Compound & System & Method & Remark & Result \\
\hline
cleavage of CH$_3$CHO* into CH$_3$CO* and H* on Al/Cu-terminated η2-CuAl(001) (setting with b shortest and a longest) & - & rev-vdW-DF2 & this method missed its lab check & barrier height from the adsorbed reactant to the transition state 0.67 eV; transition-state energy relative to the gas-phase reactant -1.27 eV \\
a-GaZnO (Ga:Zn = 5:1) & O atom (of a hydroxyl; neighbours Ga at 1.86 Å (which has 5 O), Ga at 1.94 Å (5 O); H at 0.997 Å; 1.0 Å from the defect) at interstitial H (charge +1; as a hydroxyl; nearest metals Ga at 2.3 Å, Ga at 2.3 Å, Ga at 2.5 Å, Ga at 3.3 Å and Ga at 3.3 Å) & r2SCAN & not checked against measurements; a learned potential made the glass; without the cell's charged background, about 0.2 eV higher per unit of positive charge; with the core hole its sign may differ & initial-state oxygen 1s core-electron binding energy minus its mean value in the film without defects 0.54 eV; initial-state O 1s core-level binding energy shift relative to the same atom in the defect-free structure 1.15 eV \\
intermediate of H₂O₂-mediated oxidation of the Al–N bond of AlCl₂(H₂O)–NH₂, a cluster model of AlN, in water & 3 further explicit waters, etchant at 1 mol/L, multistep oxidation; at this point: with the bond whole and a new group other than water on the metal & ωB97M-V/SMD//B3LYP-D4 & - & Al–N(leaving group) Wiberg bond index 0.37; IAO-derived charge of the aluminum center 1.19 e; net atomic charge of the leaving N from IAO population analysis -0.80 e \\
Ge(111), with one Br on each top Ge atom & etch step (*Ge)2GeBr2 + HBr(g) → (*Ge)GeBr3 + *GeH (HBr breaking the Ge-Ge back bond; once the site has reacted with 1 HBr), 1.25 nm² cell & r2SCAN+rVV10 & includes the strain of a crowded layer; its k-points omit Γ, so the gap may be too wide & highest occupied level of the slab relative to the vacuum level before reaction -5.82 eV; lowest unoccupied level of the slab relative to the vacuum level before reaction -4.51 eV \\